Computed values

| compound | space group | method | remark | mixing enthalpy with respect to R3m HgIn₄Sb₄Te and R3m HgAl₄Sb₄Te [meV atom⁻¹] |
|---|---|---|---|---|
| monoclinic Al₅Hg₂In₃Sb₈Te₂ | Pm, #6 | sX-LDA | doubtful: it includes the strain energy of another functional's geometry | 6.042 |